* orthorhombic PtSi in Pnma: RPBE//rev-vdW-DF2 (remark: not checked against measurements) harmonic free energy of formation at 200 °C -0.655 eV/atom, harmonic free energy of formation at 300 °C -0.656 eV/atom, harmonic free energy of formation at 400 °C -0.658 eV/atom
* divanadium phosphide in Pnma: RPBE//rev-vdW-DF2 (remark: not checked against measurements) harmonic free energy of formation at 200 °C (from solid V and black phosphorus) -0.751 eV/atom, harmonic free energy of formation at 300 °C (from solid V and black phosphorus) -0.744 eV/atom, harmonic free energy of formation at 400 °C (from solid V and black phosphorus) -0.737 eV/atom
* Hf2Zn in I4/mmm: rev-vdW-DF2 (remark: not checked against measurements) harmonic free energy of formation at 200 °C -0.167 eV/atom, harmonic free energy of formation at 300 °C -0.165 eV/atom, harmonic free energy of formation at 400 °C -0.163 eV/atom
* HfZn22 in Fd-3m: r2SCAN+rVV10//rev-vdW-DF2 (remark: not checked against measurements) harmonic free energy of formation at 200 °C -0.059 eV/atom, harmonic free energy of formation at 300 °C -0.059 eV/atom, harmonic free energy of formation at 400 °C -0.059 eV/atom
* tetragonal Pt3Al in P4/mbm: RPBE//rev-vdW-DF2 (remark: not checked against measurements) harmonic free energy of formation at 200 °C -0.682 eV/atom, harmonic free energy of formation at 300 °C -0.680 eV/atom, harmonic free energy of formation at 400 °C -0.678 eV/atom
* tolbachite (copper(II) chloride): RPBE//rev-vdW-DF2 (remark: not checked against measurements; open d shells are described poorly without a U) harmonic free energy of formation at 200 °C (from solid Cu and Cl2 gas at 1 bar) -0.213 eV/atom, harmonic free energy of formation at 300 °C (from solid Cu and Cl2 gas at 1 bar) -0.164 eV/atom, harmonic free energy of formation at 400 °C (from solid Cu and Cl2 gas at 1 bar) -0.117 eV/atom
* Rh4Al13 in C2/m: rev-vdW-DF2 (remark: not checked against measurements) harmonic free energy of formation at 200 °C -0.593 eV/atom, harmonic free energy of formation at 300 °C -0.592 eV/atom, harmonic free energy of formation at 400 °C -0.591 eV/atom
* Zr4Al3 in P6/mmm: optB88-vdW//rev-vdW-DF2 (remark: not checked against measurements) harmonic free energy of formation at 200 °C -0.437 eV/atom, harmonic free energy of formation at 300 °C -0.431 eV/atom, harmonic free energy of formation at 400 °C -0.425 eV/atom